| Compound | Space group | System | Functional | Remark | Result |
|---|---|---|---|---|---|
| Pt2Ge | P6_3/mmc, #194 | - | DFT (PBEsol) | doubtful: it relaxed to a cell whose proportions differ from the given one's by over 8% | ΔH_f -0.24 eV atom⁻¹ |
| Ni2NBr | P3m1 | at 20 GPa | DFT (PBEsol) | - | volumetric strain -12.05 % |